When AgAu4Zn2 in I4/mmm, no. 139 is calculated with r2SCAN, the field gradient Vzz (Au) is 19.5 ×10²¹ V/m², the field gradient's asymmetry (Au) is 0.62, the quadrupole coupling size (Au) is 258 MHz and the highest NQR line (Au) is 137 MHz. We ran r2SCAN on RbMnAs in P4/nmm, no. 129 and found that its Neel temperature is 333 K and its fastest magnon speed is 31 km/s. We ran r2SCAN+SOC on V3NiP4 in Pm and found that its orbital moments (spins along [1 0 −0.04], Ni) is 0.006 μB. When the 197Au Mössbauer spectrum of YPtAu2 in Cmcm is calculated with r2SCAN, the quadrupole splitting (Au) is -1.15 mm/s, the field gradient Vzz (Au) is -10.1 ×10²¹ V/m² and the field gradient's asymmetry (Au) is 0.69. We ran HSE06 on B on Zn's site in wurtzite ZnO in P63mc (remark: further charges may be stable) and found that its transition level above valence band (+1/0) is 2.49 eV. When electrons in CdS in P63mc is calculated with HSE06+SOC, the Seebeck coefficient at 300 K (doping 1e+20 per cm³) is -27 μV/K. When cesium metavanadate in Pbcm, no. 57 (r2SCAN-optimized structure) is calculated with G0W0 from r2SCAN, plus r2SCAN's shift by spin-orbit coupling, the calculated band gap is 5.5 eV. Experiment gives it an optical gap of 3.4 eV (approximate absorption edge). We ran r2SCAN on TaNb2V in P4/mmm and found that its elastic constant (C66) is 22.6 GPa. When WMn2B in Cmcm, no. 63 is calculated with r2SCAN+SOC, the magnetic anisotropy constant is 4.22 MJ/m³ and the magnetic anisotropy energy is 0.57 meV per magnetic atom. When TaNb4S8 in P63/mmc, no. 194 is calculated with r2SCAN, the field gradient Vzz (Ta) is -14.5 ×10²¹ V/m², the field gradient's asymmetry (Ta) is 0.70, the quadrupole coupling size (Ta) is 1109 MHz and the highest NQR line (Ta) is 225 MHz. When Rb3ZrF8 in I-42m, no. 121 is calculated with HSE06, the sizes of the largest moments within atomic spheres (F) is 0.23 μB. When MgNiIr4Ga2 in P4/mmm is calculated with r2SCAN+SOC, the orbital moments (spins along c, Ni) is 0.065 μB, the orbital moments (spins along c, Ir) is 0.038 μB, the orbital moments (spins along a, Ni) is 0.065 μB and the orbital moments (spins along a, Ir) is 0.032 μB. When iron(III) niobate in C2/m, no. 12 is calculated with r2SCAN+SOC, the orbital moments (spins along [−0.31 0.16 1], Fe) is 0.015 μB and the orbital moments (spins along [0.72 0.38 1], Fe) is 0.014 μB. When Sr5Ga2 in C2/c, no. 15 is calculated with r2SCAN, the field gradient Vzz (Ga) is -4.58 ×10²¹ V/m², the field gradient's asymmetry (Ga) is 0.54, the quadrupole coupling size (Ga) is 18.9 MHz and the highest NQR line (Ga) is 9.91 MHz. We ran r2SCAN+U on KV(SO4)2 in C2/m (at 300 K) and found that its median speed (heat carriers along the best direction) is 2.4 km/s and its median lifetime (heat carriers along the best direction) is 1.2 ps. We ran HSE06+SOC on electrons in the conduction band of LaY3(BO3)4 in R32, no. 155 and found that its Seebeck coefficient at 900 K (doping 1e+18 per cm³) is -587 μV/K, its Seebeck coefficient at 900 K (doping 1e+19 per cm³) is -390 μV/K, its Seebeck coefficient at 900 K (doping 1e+20 per cm³) is -209 μV/K and its Seebeck coefficient at 900 K (doping 1e+21 per cm³) is -101 μV/K. We ran r2SCAN+rVV10 with HSE06 band edges on H vacancy in C6H5Cu2N5 in P21/c (site 4e at 0.15 0.18 0.44, in equilibrium with the phases into which the crystal would decompose) and found that its formation energy with Fermi level at valence band top (charge +1) is 0.22 eV and its formation energy with Fermi level at valence band top (charge -1) is 3.01 eV. We ran r2SCAN on Mg4IrZn in I4/mcm, no. 140 and found that its quadrupole coupling size (Ir) is 227 MHz and its highest NQR line (Ir) is 114 MHz. We ran r2SCAN+rVV10 with HSE06 band edges on the V2O5(001)/cubic C(110) heterojunction (remark: this method missed its lab check) and found that its valence offset (film less substrate) is -1.20 eV and its conduction offset (film less substrate) is -3.68 eV. We ran r2SCAN+SOC on CrNiRh6 in P4/mmm and found that its orbital moments (spins along c, Cr) is 0.012 μB and its orbital moments (spins along a, Cr) is 0.013 μB. We ran r2SCAN on 197Au Mössbauer spectroscopy of BaNiAuSn2 in P4/nmm, no. 129 and found that its quadrupole splitting (Au) is -0.37 mm/s, its field gradient Vzz (Au) is -3.50 ×10²¹ V/m² and its field gradient's asymmetry (Au) is 0.00. We ran r2SCAN+SOC on CaZr2IrO8 in Cmmm, no. 65 and found that its orbital moments (spins along c, Ir) is -0.031 μB and its orbital moments (spins along b, Ir) is -0.018 μB. We ran r2SCAN+U on kieserite-type MnSeO4·H2O (T = 300 K) and found that its lattice thermal conductivity is 2.4 W/(m K), its isotopically pure lattice thermal conductivity is 2.4 W/(m K), its lattice thermal conductivity in 100 nm grains is 2.1 W/(m K), its lattice thermal diffusivity is 1.1 mm²/s and its heat capacity weighted anharmonic linewidth percent of frequency is 3.3. We ran r2SCAN+rVV10 on C13H5Cl4N2S in P-1, no. 2 and found that its net moment is 0.0 μB per atom.